{"compound": "Ga3ZnTh2", "space_group": "Fmmm, #69", "system": "(110)-oriented surface", "method": "r²SCAN+rVV10", "surface formation energy [J m⁻²]": 1.63}